First-principles data

- CrRbO2 (space group R-3m), at 10 GPa: DFT (LDA) calculated bandgap energy 0.00 eV
- TaTi2SnSe8 (space group No. 10): PBE+D3(BJ) cell parameter a 6.418 Å, b-axis lattice constant 3.558 Å, lattice parameter c 11.81 Å, density 6.326 g/cm3, mean distance to the closest neighbouring atom 2.585 Å, lattice angle β of the conventional cell 90.42 deg
- Ga5P2AsSb2 (space group No. 8), -3% axial strain in the [001] direction: SevenNet-0 (machine-learned potential) volume per atom 24.2 A^3/atom
- C16 Zr2Rh, -2.25% (001) biaxial strain: LAK N(E) within ~0.2 eV of E_F 1.098 states/eV per atom
- MoRu (space group No. 187): DFT-PBEsol volume per atom 14.3 A^3/atom
- Pt2Ni2GeSi3 (space group Pm): DFT-PBE (remark: doubtful: it includes the strain energy of another functional's geometry) formation energy -0.52 eV/atom
- Mo2VReS8 (space group No. 25), +1.2% (010) biaxial strain: r²SCAN+D3(BJ) N(E) within ~0.4 eV of E_F 0.369 states/eV per atom, ΔE vs. the undeformed cell 3.566 meV per atom, mean in-plane stress (negative in compression) 2.896 GPa
- CuLi2F3 (space group No. 71), P = 4.5 GPa: HSE06+D3(BJ) calculated bandgap energy 2.69 eV